{"formula": "Si0.5Ge0.5(100) with Si–OH and Ge–H on every dimer, alternating sides along the dimer row", "case": "Si atom (in Cl5Si2; bonded to 3 Cl and Si) of the adsorbed product of the step O-H* + Si2Cl6 → O-Si(SiCl3)Cl2* + HCl (SiCl3 = trichlorosilyl), surface coverage 0.82 nm⁻²", "xc": "HSE06 ΔSCF on r²SCAN+rVV10 geometries", "remark": "not checked against measurements; one random arrangement of the alloy; the product may have lower forms", "core-level Si 2p3/2 binding-energy shift (relative to Si bonded to 3 Cl and Si in gaseous Si2Cl6) [eV]": -1.42}
{"formula": "low-cristobalite SiO2 (101) facet terminated by single silanols at 4.9/nm²", "case": "Si atom (in C6H18SbSi2Sn; bonded to 3 C and Sb; one of 2 alike) of the adsorbed product of the step O-SnCl* + Sb(SiMe3)3 → O-Sn(Sb(SiMe3)2)* + SiMe3Cl (earlier: SnCl2 binds at O-H and loses Cl as HCl), surface coverage 0.61 nm⁻²", "xc": "r²SCAN ΔSCF on r²SCAN+rVV10 geometries", "remark": "not checked against measurements; the product may have lower forms; less sure, as electrons probably drifted into a level that the hole pulls down", "core-level Si 2p3/2 binding-energy shift (relative to Si bonded to 3 C and Sb in gaseous Sb(SiMe3)3) [eV]": -0.19, "final-state (screening) part of the Si 2p3/2 shift (relative to Si bonded to 3 C and Sb in gaseous Sb(SiMe3)3) [eV]": -0.52}